Calculated properties

HSE06 gives SrAuP(100) surface in No. 109 (10.7 Å thin film) a calculated VBM–CBM gap of 0.00 eV. r2SCAN predicts that cubic samarium dihydride(111) surface (9.4 Å thin film) has a vacuum work function of 2.88 eV. HSE06 predicts that Sc2BiO in No. 129 has an electronic DOS in a window of about ±0.2 eV centered on the Fermi energy of 0.354 states/eV per atom. HSE06 predicts that Zr2Nb2WC5 in No. 8 has an electronic DOS in a window of about ±0.4 eV centered on the Fermi energy of 0.234 states/eV per atom. PBEsol predicts that LaPdAs in No. 194 (remark: doubtful: the average over energy may be far from the value at the Fermi level itself, and can even change the other way) has an electronic DOS in a window of about ±0.4 eV centered on the Fermi energy of 0.470 states/eV per atom. PBEsol predicts that GdCu(110) surface in No. 221 (9.7 Å thin film) has a magnetic moment of 3.61 Bohr magnetons per atom. optB88-vdW gives a Sb-on-Zn substitution in Sr2ZnTeO6 in No. 12 (on 1 of 4 sublattice sites) (remark: doubtful: it includes the strain energy of another functional's geometry) an energy of substitution of 1.64 eV. LDA predicts that strontium mononitride(110) surface in No. 12 (9.0 Å thin film) has a vacuum work function of 2.43 eV. r2SCAN gives Hg substituting for Ga (site 3 of 4) in Ga2PAs in R3 (12.5% Hg) an a-axis lattice constant of 9.627 angstrom, a cell length c of 11.95 angstrom, a mean distance between the dopant and its 4 nearest neighbours of 2.597 angstrom and a change in average atomic volume of 1.994 %. r²SCAN+SOC predicts that a Ta-on-Mo substitution (site 1 of 3) in W2Mo5C7 in No. 187 (20% Ta substitution) has an electronic DOS in a window of about ±0.4 eV centered on the Fermi energy of 0.263 states/eV per atom. HSE06 predicts that NpPd2Ge2(100) surface in No. 139 (8.2 Å thin film) (remark: doubtful) has an electronic DOS in a window of about ±0.2 eV centered on the Fermi energy of 0.536 states/eV per atom. PET-OMAD-S (machine-learned potential) predicts that Na2LaSbTeS3 in No. 6 has an enthalpy of formation of -1.13 eV/atom. r²SCAN+SOC predicts that a Br-on-S substitution in HfTaS2Se2 in No. 12 (on 1 of 12 sublattice sites) has an electronic DOS in a window of about ±0.4 eV centered on the Fermi energy of 0.299 states/eV per atom. r2SCAN predicts that a Pt-on-Ag substitution in Mg4PdAg2 in No. 166 (on 1 of 8 sublattice sites) has an energy of substitution of -1.67 eV. r2SCAN gives a neutral Nb vacancy (6-fold site) in a sheet of Nb2CSSe (35-atom cell) an electronic DOS in a window of about ±0.4 eV centered on the Fermi energy of 0.284 states/eV per atom. LDA predicts that the (110) surface of half-Heusler ScNiBi in F-43m (10.9 Å film) has a vacuum work function of 4.06 eV.